Calculated properties

Calculations on tantalum disilicide (10-10) [P6_422]/boron nitride (0001) [P6_3/mmc], fit 2 with r2SCAN+rVV10 yield a closest atomic contact across the interface of 2.51 Å and an interface dipole (ID) of 0.856 eV.
With r2SCAN+rVV10, we obtain for Pnma PdSi(111) on Fm-3m CaO(100), fit 2 a closest atomic contact across the interface of 1.74 Å and an interface dipole (ID) of 3.22 eV.
With r2SCAN+rVV10, we obtain for Fd-3m LaPt2(110) on R-3m KHoS2(10-14) a closest atomic contact across the interface of 2.38 Å and an interface dipole (ID) of 0.603 eV.
With r2SCAN+rVV10, we obtain for I4/mcm TiSb2(112) on P63mc AlN(0001)B, fit 4 a closest atomic contact across the interface of 2.16 Å and an interface dipole (ID) of -0.479 eV.